{"compound": "Cd4Hg2S5Te", "space_group": "C222", "system": "neutral Cd vacancy, 24-atom cell", "method": "r2SCAN", "average displacement of first-nearest-neighbor atoms away from the defect site [Å]": -0.127, "largest atomic shift in the host crystal [Å]": 0.400}